DFT results

At the evGW0@PBEsol level, Ag4In4Se5S3 (P1) (-2% biaxial strain in the (001) plane) shows a calculated band gap of 0.88 eV.